DFT results

the reaction cyclo[C(O)CCH2CHCHCCHCH]* + O* → cyclo[C(O)CCHCHCHCCHCH]* + OH* on Rh(100) was studied in rev-vdW-DF2 (remark: this method missed its lab check), where its activation barrier with respect to the separately adsorbed reactants equals 0.98 eV.

Within optB88-vdW//rev-vdW-DF2, the surface step Ir(CH2CHCH2)3* + O* → Ir(CH2CHCH2)2(CH2CCH2)* + OH* on an Ir(111) slab carrying 5.0 preadsorbed O atoms per nm² (lateral cell area: 1.61 nm²) (remark: the same calculation in rev-vdW-DF2 missed its lab check on clean surfaces' barriers) is found to have an activation barrier with respect to the separately adsorbed reactants of 0.89 eV.

Within optB88-vdW//rev-vdW-DF2, the reaction Ni(tmeda)Cl2* + Si* → Ni(tmeda)Cl* + SiCl* on Ni/Si-terminated NiSi(111) precovered with 2.6 Si per nm² (1.54 nm² cell, tmeda: tetramethylethylenediamine) (remark: the same calculation in rev-vdW-DF2 missed its lab check on clean surfaces' barriers; an adsorbed state may be short-lived; further bonds break past the saddle) is found to have an activation barrier with respect to the separately adsorbed reactants of 0.48 eV.

the reaction Mo(CH2CHCH2)Cp(CO)2* + H* → MoCp(CO)2* + CH3CHCH2* on Mo(321) precovered with 10.8 H per nm² (lateral cell area: 1.67 nm²) was studied in rev-vdW-DF2 (remark: this method missed its lab check on clean surfaces' barriers; an adsorbate's ring lies on the surface, and has nearly left its metal; the barrier may be too low, as DFT didn't follow the whole path), where its activation barrier with respect to the separately adsorbed reactants equals 0.93 eV.